DFT results

compound; symmetry; system; theory; remark; electron effective mass m* [m_e]
In2 S1 Se1; No. 156; ultrathin sheet, 4 ML; PBE+D3(BJ); -; 0.17
Cd1 Mg1 Te4 Zn2; No. 6; -; DFT (LDA); -; 0.09
Ge2 Mg1 O6 Zn1; No. 146; -; DFT-PBE; -; 0.27
Sn3Si5; P-43m; -; DFT-PBE; -; 0.17
As2 Cs3 I9; No. 164; -; DFT-PBEsol; -; 0.20
Ba2SrTi3O9; P-3m1; -; LAK; -; 0.66
HfSnS4; Imma; -; DFT-PBEsol; -; 0.26
Ga1 Sb2 Sc1 Se1 Te5; No. 6; -; DFT (r2SCAN); -; 0.42
Ge1 Ni4 Si3 Ti4; No. 215; -; DFT-PBEsol; -; 0.85
Al1 Cd2 Ga3 Se8; No. 5; -; DFT (r2SCAN); -; 0.18
Ge2 O4 S2 Sn1; No. 1; -; DFT (r2SCAN); -; 0.37
boron nitride; No. 187; ultrathin sheet, 4 ML; non-SCC DFTB+LJ (tight binding); -; 0.54
Bi1 Sb1 Se1 Te2; No. 160; ultrathin sheet, 2 ML; PBE+D3(BJ); -; 0.10
β-gallium(II) sulfide; -; -; r2SCAN+D3(BJ); -; 0.55
Cd6 S2 Se3 Te1; No. 8; -; vdW-DF-C09; -; 0.07
antimony(III) sulfide; No. 166; ultrathin sheet, 2 ML; DFT (LDA); -; 0.14
KNaPd4O6; R3m; -; SCAN; doubtful; 2.75
Ge1 Se1 Sn2 Te2; No. 156; -; WC; doubtful: the gap is so narrow that the bands may be inverted; 0.12
Al5 N6 Sc1; No. 157; -; DFT (LDA); -; 0.96
CdI2-type hafnium diselenide; -; ultrathin sheet, 4 ML; PBE+D3(BJ); -; 0.33
Ge1 Mg2 O6 Si1; No. 146; -; DFT-PBE; -; 0.37
phosphorus triiodide; No. 148; -; PBE+D3(BJ); doubtful; 0.66
Bi1 Sb1 Se2 Te1; No. 160; -; PBE+D3(BJ); -; 0.12
Mg4ZnCd2O7; Cm; -; DFT-PBEsol; -; 0.24